VCo5 in C2/m
functional: r²SCAN
remark: doubtful
E_form: 0.0 eV per atom

cadmium iodide (CdI₂), Zn replacing Cd in a sheet, substituted fraction x = 1/16
functional: AM05
VBM depth below vacuum: 6.2 eV